Simulation summary

Within LAK on r²SCAN geometries, a Zn atom (neighbours O at 1.93, 1.95 and 1.95 Å; nearest metal Ga at 2.70 Å; 2.26 Å from the defect) at an O vacancy (charge +1; the missing O was bonded to 2 Ga and 3 Zn; nearest metals Ga at 1.6 Å, Zn at 2.3 Å, Zn at 2.4 Å, Ga at 2.4 Å and Zn at 2.4 Å) in amorphous InGaZnO4 of low density (5.53 g/cm³) (remark: a learned potential made the glass; this form is never the stable one in HSE06) is found to have an atomic s spin population ρs in the PAW sphere of -0.001 electrons, an atomic p spin population (PAW sphere) of 0.005 electrons and a d contribution to the atomic spin moment inside the PAW sphere of 0.015 electrons.

An H atom (neighbours In at 1.98 Å (which has 5 O), In at 2.00 Å (5 O); nearest O at 2.46 and 2.60 Å) at an O vacancy holding one H (charge 0; as H on metal; the missing O was bonded to 1 In and 2 Ga; nearest metals Ga at 1.8 Å, Ga at 1.9 Å, In at 2.2 Å, Ga at 3.5 Å and Ga at 3.8 Å) in In-Ga-Zn oxide (amorphous, 2:3:1 metal atomic ratio) was studied in HSE06 on r²SCAN geometries (remark: a learned potential made the glass; this form is never the stable one in HSE06), where its atomic s spin population ρs in the PAW sphere equals 0.017 electrons.

An H atom (nearest O at 0.991 and 1.82 Å; its O has Ga at 1.87 Å (which has 4 O), Ga at 1.96 Å (5 O)) at an O vacancy holding two H (charge +1; as one H on metal and a hydroxyl; the missing O was bonded to 3 Ga; nearest metals Ga at 2.0 Å, Ga at 2.2 Å, Ga at 2.6 Å, Ga at 2.7 Å and Ga at 2.9 Å) in amorphous Ga2O3 was studied in HSE06 on r²SCAN geometries (remark: a learned potential made the glass; this form is never the stable one in HSE06), where its atomic s spin population ρs in the PAW sphere equals 0.005 electrons.